Formula; System; Theory; Remark; E_b,H (positive if bound) w.r.t. interstitial H 4.3 Å into amorphous Si3N4 at E_F = E_V(Si) [eV]; Energy gained by binding H, relative to interstitial H 4.3 Å into a-Si3N4, for E_F at the centre of the Si gap [eV]
N vacancy near the Si3N4-on-Si(001) interface after H addition to the defect; 2.1 Å into the a-Si3N4 from interface 1; DFT-HSE06; "one site in one model; a lower state of another sort isn't counted; includes a wider rearrangement of the stack; the defect moves or rebonds away from this site; not checked against measurements"; 1.59; 2.72